First-principles data

1. tetradymite-type Bi<sub>2</sub>Te<sub>2</sub>Se [No. 166], +3% uniaxial strain along [11-20]: PET-MAD-S 1.6+D3(BJ) (machine-learned potential) ΔE vs. the undeformed cell 3.820 meV atom⁻¹, applied uniaxial stress (σ > 0 for tension) 1.214 GPa
2. rhombohedral Bi1 Se3 Sn1 [No. 148], +0.8% biaxial strain in the (0001) plane: vdW-DF2 ΔE vs. the undeformed cell 0.817 meV atom⁻¹, mean in-plane stress σ<sub>∥</sub> (positive = tensile) 0.497 GPa
3. rhombohedral Hg1 In4 Sb4 Se1 [No. 160], +1.6% uniaxial strain along [11-20]: SOGGA ΔE vs. the undeformed cell 1.202 meV atom⁻¹, applied uniaxial stress (σ > 0 for tension) 0.777 GPa
4. orthorhombic Al2 Mo1 Ti3 [No. 65], +1.5% biaxial strain in the (100) plane: PET-MAD-S 1.6 (machine-learned potential) ΔE vs. the undeformed cell 5.308 meV atom⁻¹, mean in-plane stress σ<sub>∥</sub> (positive = tensile) 3.417 GPa
5. orthorhombic Ni1 O4 Zn2 [No. 74], -2.25% biaxial strain in the (010) plane, other dimensions held: DFT-r2SCAN (remark: doubtful) ΔE vs. the undeformed cell 14.43 meV atom⁻¹
6. trigonal Ga7 In1 S3 Se5 [No. 156], -3% biaxial strain in the (0001) plane: PET-MAD-S 1.6+D3(BJ) (machine-learned potential) ΔE vs. the undeformed cell 18.14 meV atom⁻¹, mean in-plane stress σ<sub>∥</sub> (positive = tensile) -4.316 GPa
7. hexagonal Au1 La1 Pb1 [No. 186], +1.5% shear strain between [1-100] and [0001]: MACE-MPA-0 (machine-learned potential) ΔE vs. the undeformed cell 0.698 meV atom⁻¹, shearing stress 0.539 GPa
8. orthorhombic cesium lead tribromide, -1.6% uniaxial strain along [010]: MACE-MPA-0 (machine-learned potential) ΔE vs. the undeformed cell 0.590 meV atom⁻¹, applied uniaxial stress (σ > 0 for tension) -0.288 GPa
9. trigonal Ga2 Mg3 Pd4 [No. 164], -1.2% biaxial strain in the (0001) plane: SOGGA (remark: doubtful) ΔE vs. the undeformed cell 3.512 meV atom⁻¹
10. PdPt5 [C2/m], -2.25% uniaxial strain along [010]: CHGNet 0.3.0 (machine-learned potential) ΔE vs. the undeformed cell 2.247 meV atom⁻¹, applied uniaxial stress (σ > 0 for tension) -1.946 GPa
11. tetragonal Al5 Co4 Mo1 [No. 123], +2.4% biaxial strain in the (001) plane: DFT-PBEsol (remark: doubtful) ΔE vs. the undeformed cell 12.27 meV atom⁻¹
12. hexagonal Al1 B4 Ti1 [No. 191], -3% biaxial strain in the (11-20) plane: CHGNet 0.3.0 (machine-learned potential) ΔE vs. the undeformed cell 11.43 meV atom⁻¹, mean in-plane stress σ<sub>∥</sub> (positive = tensile) -7.780 GPa